Simulation summary

ZrSi4C5 [#160], constrained to the TiSi4C5 lattice
functional: DFT-PBEsol
remark: without LO-TO splitting
top zone-centre optical mode: 965 cm⁻¹

B2 AlIr, at 16 GPa
functional: vdW-DF-cx
remark: without LO-TO splitting
top zone-centre optical mode: 337 cm⁻¹

CuSrOF [#129]
functional: DFT-PBEsol
remark: without LO-TO splitting
top zone-centre optical mode: 398 cm⁻¹

SnLaO2Br [#107]
functional: SevenNet-l3i5+D3(BJ) (machine-learned potential)
remark: without LO-TO splitting
top zone-centre optical mode: 428 cm⁻¹

PuKCO5 [#194]
functional: DFT-PBEsol
remark: without LO-TO splitting
top zone-centre optical mode: 1472 cm⁻¹

Ag4AuEr [#216]
functional: PET-OMat-S (machine-learned potential)
remark: not the ground state; without LO-TO splitting
top zone-centre optical mode: 252 cm⁻¹

Ni5S [#12]
functional: DFT-HSE06
remark: doubtful: a missing or small moment may come from starting with too little spin, or none; without LO-TO splitting
top zone-centre optical mode: 450 cm⁻¹

Zn3Be3SeTe5 [#156]
functional: MACE-MPA-0 (machine-learned potential)
remark: without LO-TO splitting
top zone-centre optical mode: 497 cm⁻¹